## Ni3Sn4 (space group C2/m), (100) top surface, current along [010], single crystal with fully diffuse surfaces
r2SCAN + a Boltzmann size-effect model results
remark: not checked against measurements; its bulk resistivity comes from a calculation that missed its lab check
thin-film resistivity at 295 K (5 nm thick): 18.3 μΩ cm
thin-film resistivity at 295 K (10 nm thick): 13.8 μΩ cm
thin-film resistivity at 295 K (20 nm thick): 11.5 μΩ cm

## WPt2 (space group Immm), (001) top surface, current along [100], single crystal with fully diffuse surfaces
r2SCAN + a Boltzmann size-effect model results
remark: not checked against measurements; its bulk resistivity comes from a calculation that missed its lab check
thin-film resistivity at 295 K (5 nm thick): 11.5 μΩ cm
thin-film resistivity at 295 K (10 nm thick): 10.2 μΩ cm
thin-film resistivity at 295 K (20 nm thick): 9.50 μΩ cm

## CoSi2Y (space group Cmcm), (101) top surface, current along [10-1], single crystal with fully diffuse surfaces
r2SCAN + a Boltzmann size-effect model results
remark: not checked against measurements; its bulk resistivity comes from a calculation that missed its lab check
thin-film resistivity at 295 K (5 nm thick): 28.3 μΩ cm
thin-film resistivity at 295 K (10 nm thick): 23.0 μΩ cm
thin-film resistivity at 295 K (20 nm thick): 20.3 μΩ cm

## hexagonal Laves phase Os2Y, (10-10) top surface, current in that plane and perpendicular to [-12-10], single crystal with fully diffuse surfaces
PBEsol + a Boltzmann size-effect model results
remark: not checked against measurements; its bulk resistivity comes from a calculation that missed its lab check; the phonons aren't converged; the lattice has imaginary phonons at 295 K in one or more functionals; the mean free path is too short for Boltzmann transport to be reliable
thin-film resistivity at 295 K (5 nm thick): 51.7 μΩ cm
thin-film resistivity at 295 K (10 nm thick): 49.7 μΩ cm
thin-film resistivity at 295 K (20 nm thick): 48.7 μΩ cm

## B6Nb5 (space group Cmmm), (100) top surface, current along [001], single crystal with fully diffuse surfaces, with the a axis shorter than b
r2SCAN + a Boltzmann size-effect model results
remark: not checked against measurements; its bulk resistivity comes from a calculation that missed its lab check
thin-film resistivity at 295 K (5 nm thick): 30.8 μΩ cm
thin-film resistivity at 295 K (10 nm thick): 22.4 μΩ cm
thin-film resistivity at 295 K (20 nm thick): 17.9 μΩ cm

## Pd3Be (space group Cmcm), (001) top surface, current along [100], single crystal with fully diffuse surfaces
r2SCAN + a Boltzmann size-effect model results
remark: not checked against measurements; its bulk resistivity comes from a calculation that missed its lab check
thin-film resistivity at 295 K (5 nm thick): 7.38 μΩ cm
thin-film resistivity at 295 K (10 nm thick): 5.78 μΩ cm
thin-film resistivity at 295 K (20 nm thick): 4.82 μΩ cm